First-principles data

Crystal & Space group & Theory & Remark & Result \\
\hline
trigonal Ge5Si & P-3m1 & DFT-PBEsol & without LO-TO splitting & highest Γ-point phonon frequency 384 1/cm \\
cubic Au3Ge & Pm-3m & DFT-r2SCAN & - & enthalpy of formation 0.16 eV/atom \\